DFT results

Mo3RuCN3 (P3m1) by DFT (PBEsol) -> a-axis lattice constant 2.849 angstrom, unit cell dimension c 11.28 angstrom, density 9.275 g/cc, ⟨d<sub>NN</sub>⟩ 2.100 angstrom